First-principles data

Calculations on the neutral point defect V_N (site 4 of 7) in monoclinic HfN₇Nb₂Zr₄ (Cm, No. 8) (42-atom cell, from the pure elements) with DFT (PBEsol) yield a formation energy of 2.51 eV.

With HSE06 hybrid DFT, we obtain for the point defect Au_Ga in tetragonal CaGaSiZn₂ (I4̄m2, No. 119) (1 in 5) an energy of substitution of -0.27 eV.